Simulation summary

Crystal & Symmetry & System & Theory & Remark & Result \\
\hline
the reaction CH2CCHC* → CHCCHC* + H* on Ru(10-15) & - & - & rev-vdW-DF2 & - & C-H distance in the transition state (breaking bond) 1.56 Å; magnitude of the transition state's imaginary frequency (rigid slab) 856 cm-1; net Bader charge on the adsorbate in the transition state -1.08 e; zero-point correction to the forward barrier -0.18 eV \\
amorphous Si3N4 with 4.3 NH2 and 4.3 NH per nm², carrying the product of Ru(dmbd)(CO)3 → Ru(dmbd)(CO)2* + CO & - & reaction Ru(dmbd)(CO)2* + H2 → Ru(dmbd)(CO)2(H2) (which leaves the surface), 1.16 nm² supercell, gas pressure 10 Pa & transition-state theory on optB88-vdW//r²SCAN+rVV10 & not checked against measurements; its edge-sharing tetrahedra may be unusually reactive; one patch of a glass that a learned potential made; the slab has a lower form & log10 of the net rate per site in s⁻¹, ignoring competing reactions (150 °C) -7.2; log10 of the net rate per site in s⁻¹, ignoring competing reactions (250 °C) -4.9; log10 of the net rate per site in s⁻¹, ignoring competing reactions (350 °C) -3.3; log10 of the net rate per site in s⁻¹, ignoring competing reactions (450 °C) -2.1 \\
layered hexagonal AlN alloyed with Zn and Ti (25% and 25% of the cation sublattice, respectively), flat layers imposed & - & relaxed lattice parameters and positions (zero stress), one Al$_{24}$Zn$_{12}$Ti$_{12}$N$_{48}$ SQS, no configurational averaging & r²SCAN+rVV10 & - & effective coordination number of Al 4.5; mean bond length of Al 1.951 Å; effective coordination number of Zn 4.6; mean bond length of Zn 2.077 Å; effective coordination number of Ti 4.5; mean bond length of Ti 1.974 Å \\
bare W(110) & - & O atom (bonded to H and C, and to W of the surface) of intact adsorbed EtCOOH, coverage 0.88 per nm² & r²SCAN on r²SCAN+rVV10 geometries & - & Bader charge of O (ground state) -1.19 e; Bader charge of O (with the core hole, counting its charge) -0.84 e; adsorbate's gain of Bader electrons with the core hole (which overstates the charge transfer) 0.54 \\
InGaZnO$_{4}$ (indium gallium zinc oxide) & P2/m, #10 & missing Ga atom (v$_{Ga}$), Ga and Zn ordered in rows, charge 0, spin 1/2, about C1 symmetry, nucleus: In with 6 O at 2.13 to 2.22 Å, 4.74 Å from the atom with the most spin & PBEsol on HSE06 geometries & the state is in doubt & net spin on the atom (in its Voronoi cell) 0.000 electrons \\
amorphous SiO$_{2}$ surface at a coverage of 4.1 OH per nm² & - & Hf atom (in C8H20HfO4; bonded to 4 O, and to O of the surface) of reacted Hf(OEt)4 (split into C6H15HfO3 (on O) and C2H5O (on Si)), adsorbed at an areal density of 0.34/nm² & r²SCAN ΔSCF on r²SCAN+rVV10 geometries & not checked against measurements; one small patch, and a learned potential made the glass; the surface is metastable, as it has a lower form; other products may be lower; less sure for a transition metal in a compound & core-level Hf 4f7/2 binding-energy shift (relative to Hf bonded to 4 O in gaseous Hf(OEt)4) -0.10 eV; initial-state part of the Hf 4f7/2 shift (relative to Hf bonded to 4 O in gaseous Hf(OEt)4) 0.46 eV; final-state (screening) part of the Hf 4f7/2 shift (relative to Hf bonded to 4 O in gaseous Hf(OEt)4) -0.56 eV \\
amorphous HfO2 with 6.7 OH per nm² & - & tricarbonyl(trimethylenemethane)ruthenium adsorbed on a full inhibitor layer of (dimethylamino)trimethylsilane (bound by SiMe3(NMe2) + H* → SiC3H9* + C2H7N; 2.5 per nm²), 1.19 nm² cell & optB88-vdW//r²SCAN+rVV10 & not checked against measurements; one patch of a glass that a learned potential made & molecular adsorption energy (negative if bound) -0.90 eV \\
Mo & Im$\bar{3}$m, #229 & under (123)[$\bar{1}$$\bar{1}$1] shear, all other stress components relaxed & DFT-PBEsol & the same calculation in r2SCAN missed its lab check & ideal shear strength (first peak of the true stress) 16.3 GPa \\
gas-phase dissociation BCl2(dmp) → BCl(dmp) + Cl & - & dmp: 3-dimethylaminopropyl & B2GP-PLYP-D3(BJ)//ωB97X-D3(BJ) & not checked against measurements & bond dissociation energy at 0 K 5.03 eV \\
InMe3 adsorbed on Si(100)-(2×1), with one Cl on each dimer atom & - & coverage 0.85 per nm², reacted: split into InC2H6Cl (with Cl from the surface, unbound) and CH3 (on Si), 1 In-C bond opened & ωB97M-V//r²SCAN+rVV10 & not checked against measurements; other products may be lower & reactive adsorption energy from the gas (negative if exothermic) -1.41 eV \\
initially bare amorphous Al2O3, after replacing 9.9 O per nm² by 2 F each & - & removal of one surface atom as AlF3(g), 1.11 nm² cell & HSE06//r²SCAN+rVV10 & not checked against measurements; a rebuilt layer, which a real surface needn't reach; an upper bound; one patch of a glass that a learned potential made; the slab may be too thin & removal energy (at the easiest site found, with any ligands taken from the surface) 2.63 eV \\
the gas-phase dissociative ionization e⁻ + Nb(NtBu)(OH) → Nb(OH)⁺ + NtBu + 2 e⁻ & - & - & B2GP-PLYP-D3(BJ)//ωB97X-D3(BJ) & not checked against measurements; a ground state's spin is unsure & thermochemical threshold energy at 0 K 12.14 eV \\
transition state in the aqueous cleavage of the Hf-O bond of Hf(OH)3-OY(OH)2(H2O) (a cluster model of doped or mixed HfO2) by water & - & 3 further explicit waters, in pure water, hydrolysis; at this point: Hf-O breaks & B3LYP-D4/C-PCM & - & Hf-O distance (bond to the leaving group) 3.273 Å; magnitude of the imaginary frequency 91 cm-1 \\
regular Hf–O bond near the interface between amorphous SiO$_{2}$ and amorphous HfO$_{2}$ on top of it & - & 2.1 Å into the amorphous HfO2 from interface 1, total charge 0, reaction: among the atoms of Hf-O + H2O, a step that breaks Hf-O, Hf-O, Hf-O and O-H and forms Hf-O, Hf-O, Hf-O, Hf-O, Hf-O and O-H & HISS & one path at one site in one model; not checked against measurements & reaction energy (final less initial state) 1.54 eV \\
zincblende Al$_{0.75}$Sc$_{0.25}$N with 8.33% B cation substitution & - & relaxed lattice parameters and positions (zero stress), one Al$_{32}$Sc$_{12}$B$_{4}$N$_{48}$ SQS, no configurational averaging & r²SCAN+rVV10 & not checked against measurements & energy relative to the wurtzite phase 94.8 meV per formula unit \\
gaseous BCl2(NHtBu) & - & name: (tert-butylamino)dichloroborane & binary-encounter-Bethe (BEB) theory on Hartree-Fock orbitals with an ωB97M-V threshold & not checked against measurements & total electron-impact ionization cross section at 10 eV 0.0216 Å²; total electron-impact ionization cross section at 12 eV 0.277 Å²; total electron-impact ionization cross section at 15 eV 1.73 Å²; total electron-impact ionization cross section at 20 eV 6.09 Å²; total electron-impact ionization cross section at 30 eV 12.7 Å²; total electron-impact ionization cross section at 50 eV 18.4 Å² \\
the reaction SiCH3* → CH3* + Si* on Ni-terminated δ-Ni2Si(100) (axes b < a < c) & - & - & harmonic transition-state theory on r²SCAN+rVV10//rev-vdW-DF2 & the same calculation in rev-vdW-DF2 missed its lab check on barriers; the surface itself rearranges & log10 of the forward rate constant in s⁻¹ (200 °C) 1.1; log10 of the forward rate constant in s⁻¹ (300 °C) 3.2; log10 of the forward rate constant in s⁻¹ (400 °C) 4.6; log10 of the backward rate constant in s⁻¹ (300 °C, per site at unit coverages) 8.1 \\
AlN (aluminum nitride) & - & N antisite on the Al site (N$_{Al}$), charge -2, spin 1, about Cs symmetry, nucleus: Al with 4 N at 1.88 to 1.90 Å, 5.41 Å from the atom with the most spin, mean of 2 alike & DD-PBE0 on HSE06 geometries & rough, as it's sensitive to the k-mesh; the isotropic part lacks core polarization & isotropic ²⁷Al hyperfine coupling a 3.33 MHz; axial ²⁷Al hyperfine coupling b (A∥ = a + 2b) 0.21 MHz \\
bare Cu(110) slab & - & reaction SiMe3(NMe2) → SiMe3* + NMe2* (SiMe3(NMe2) = (dimethylamino)trimethylsilane), surface cell area 1.08 nm² & RPBE//r²SCAN+rVV10 & r2SCAN+rVV10 missed its lab check on barriers; a lower path may exist & activation barrier (from the adsorbed state) 1.75 eV; transition-state energy (relative to the separated reactants) 2.30 eV \\
bare NiAl(110) & - & surface Ni atom (bonded to H, 6 Al and 4 Ni; 0.2 Å below the adsorbate-free surface's top heavy atom; one of 2 alike) beside reacted AsH3 (split into AsH (on Al and Ni) and 2 × H (on Ni)), coverage 1.08 per nm² & RPBE ΔSCF on r²SCAN+rVV10 geometries & its lab check passed, but had no case like this; other products may be lower & core-level Ni 2p3/2 binding energy (from the Fermi level, calibrated to one measured line) 852.73 eV; core-level Ni 2p3/2 binding-energy shift (relative to the substrate's own line) -0.14 eV \\
TiN(111)/o-Hf$_{0.5}$Zr$_{0.5}$O$_{2}$/TiN(111) heterostructure with extra O at an areal density of 5.6 nm⁻² & - & O atom (bonded to 2 Ti at 2.02 to 2.19 Å and 2 Zr at 2.14 to 2.23 Å; 1.6 Å into the orthorhombic Hf0.5Zr0.5O2 from the electrode's outer plane that the polarization points away from) in a stack & DFT-r2SCAN & one small model of the interface; the oxide has a head-to-head domain wall & Bader charge of O (ground state) -1.35 e; gain of electrons on the atom with a core hole (in the bands within about 1 eV of the Fermi level) -0.01 \\
InP(001)-(2×2), H-covered & - & reaction Al(CH3)3(g) + H* → Al(CH3)2* + CH4(g) (exchange with a surface group; the molecule's C atom bonds to the surface group's H atom, and the rest of the molecule stays on the surface) at a surface P atom, 1 H/dimer, cell area 1.39 nm² & transition-state theory on rev-vdW-DF2//r²SCAN+rVV10 & not checked against measurements & log10 of the rate of crossing the barrier in s⁻¹ (from the gas at 1 Torr, per free site, 400 °C) 1.1; log10 of the rate of crossing the barrier in s⁻¹ (from the gas at 1 Torr, per free site, 550 °C) 1.0; log10 of the rate of crossing the barrier in s⁻¹ (from the gas at 1 Torr, per free site, 700 °C) 0.9; log10 of the rate constant of crossing the barrier in s⁻¹ (from the adsorbed state, 400 °C) 6.8; log10 of the rate constant of crossing the barrier in s⁻¹ (from the adsorbed state, 550 °C) 7.9; log10 of the rate constant of crossing the barrier in s⁻¹ (from the adsorbed state, 700 °C) 8.6 \\
w-GaN:Lu with Lu at 16.7% of cation sites & - & (0001) layer biaxially strained by 0%, one quasi-random Ga$_{40}$Lu$_{8}$N$_{48}$ structure, one polar domain & DFT (LDA) & the same calculation in r2SCAN+rVV10 missed its lab check & piezoelectric constant d33,f of a clamped film (along its normal) 4.29 pm/V \\
an isolated pair of neutral Ga and Os atoms & - & lowest electronic state found, relative to the separate atoms & scalar-relativistic MP2 & not checked against measurements; lacks spin-orbit coupling, which matters here; less sure, as one determinant describes the pair poorly & interaction energy (1.3 Å apart) 43.71 eV; interaction energy (1.4 Å apart) 27.25 eV; interaction energy (2 Å apart) -0.742 eV \\